DFT results

a mean-field microkinetic model on RPBE//rev-vdW-DF2 (worse than guessing on published processes) run on thermal atomic layer deposition of RhSi from RhH(PF₃)₄ and then Si₂H₆ on the silicon-terminated RhSi(011) surface (MnP structure, b < a < c), doses: 10 Pa for 2 s then 100 Pa for 10 s, with 5 s purges (remark: this model missed its lab check; growth from the precursor alone may be false; no growth of RhSi; that may be false, as this functional puts deposition too far uphill) finished: net growth per cycle (GPC) of Rh at 200 °C = 0.00 atoms/nm², net growth per cycle (GPC) of Si at 200 °C = 0.00 atoms/nm², net growth per cycle (GPC) of Rh at 300 °C = 0.00 atoms/nm², net growth per cycle (GPC) of Si at 300 °C = 0.00 atoms/nm², net growth per cycle (GPC) of Rh at 400 °C = 0.00 atoms/nm², net growth per cycle (GPC) of Si at 400 °C = 0.00 atoms/nm²
a mean-field microkinetic model on optB88-vdW//rev-vdW-DF2 (worse than guessing on published processes) run on thermal ALD of Rh on Rh(111) from Rh(CH2CHCHCH2)Cp, then O3, then H2, doses: 10 Pa for 2 s then 100 Pa for 10 s then 100 Pa for 10 s, with 5 s purges (remark: this model missed its lab check; the precursor already loosens a ligand as it lands; the model has no sink for the precursor's carbon, so any that stays limits growth; no growth of Rh; that may be false, as this functional puts deposition too far uphill; not yet steady) finished: net growth per cycle (GPC) of Rh at 100 °C = 0.067 atoms/nm²